Crystal  Symmetry  Theory  Calculated lowest direct band-gap energy E_dir [eV]
orthorhombic ZrCdO₃  #62  hybrid DFT (HSE06)  4.110